Calculated properties

amorphous SiO2 with a surface Si-CH3 density of 4.1 nm⁻², etch step (*O)3Si(CH3) + HF(g) + H2O(g) → (*O)3SiF + CH4(g) + H2O(g) (HF replacing CH3, with H2O as the proton's relay), Si center with bond distances of 1.61, 1.64 and 1.66 Å to O and 1.84 Å to C before reaction, 1.84 Å bond cleaved, 1.45 nm² simulation cell; r2SCAN+rVV10 (remark: one patch of a glass that a learned potential made; one site of one small amorphous model); E_HOMO − E_vac of the slab before reaction: -7.25 eV; lowest unoccupied level of the slab relative to the vacuum level before reaction: -1.11 eV; change in surface-normal dipole per cell at the TS vs. the pre-reaction surface (outward positive): 0.35 e Å